Calculated properties

amorphous solid Ir$_{24}$Ta$_{36}$N$_{40}$ (melt-and-quench method) was studied in PBEsol (remark: its elements have begun to separate, so it may depend on the cell's size; a learned potential made the glass), where its Fermi-level density of states equals 0.36 states/(eV atom). Randomly distributed substitutional I on Mo sites in Mo (space group Im$\bar{3}$m) (6.0 for every 100 atomic sites of the perfect crystal) was studied in PBEsol, where its electronic density of states at the Fermi energy, N(E$_F$) equals 0.65 states/(eV atom). Randomly distributed substitutional Ta on Ti sites in TiSi$_2$ (space group Fddd) (Ti-site fraction 19%, overall site fraction 6.2/100) was studied in LDA on PBEsol geometries, where its electronic density of states at the Fermi energy, N(E$_F$) equals 0.29 states/(eV atom). amorphous solid Ru$_{72}$W$_{18}$N$_{10}$ (melt-and-quench method) was studied in PBEsol (remark: a learned potential made the glass), where its Fermi-level density of states equals 0.85 states/(eV atom). Randomly distributed substitutional Al on Co sites in CoAl (space group Pm$\bar{3}$m) (defect site fraction 6.1/100 overall, 12% on Co sites, spin-polarized with FM initial guess) was studied in r²SCAN on PBEsol geometries (remark: this functional tends to overestimate metals' moments), where its electronic density of states at the Fermi energy, N(E$_F$) equals 0.34 states/(eV atom). Within r²SCAN on PBEsol geometries, randomly placed Ta atoms on Sc sites in Al3Sc (space group Pm-3m) (5.8 per 100 lattice sites, or 23% of the Sc sites) is found to have an electronic density of states at the Fermi energy, N(E$_F$) of 0.32 states/(eV atom). Within LDA on PBEsol geometries, randomly distributed substitutional Hf on Al sites in NiAl (space group Pm$\bar{3}$m) (Al-site fraction 24%, overall site fraction 11.8/100) (remark: not fully relaxed) is found to have an electronic density of states at the Fermi energy, N(E$_F$) of 0.47 states/(eV atom). Within LDA on PBEsol geometries, amorphous solid Ni$_{60}$Al$_{15}$O$_{25}$ (rapid quench from the liquid, moments initialised ferromagnetically) (remark: its elements have begun to separate, so it may depend on the cell's size; a learned potential made the glass) is found to have a Fermi-level density of states of 1.1 states/(eV atom).